1. Y8C2BiP3 (Amm2, #38): HSE06 (remark: doubtful: it includes the strain energy of another functional's geometry) E_form -0.89 eV/atom
2. ZrCrNi4Te6 (Pm): r2SCAN+rVV10 (remark: doubtful) V/N 23.2 A^3/atom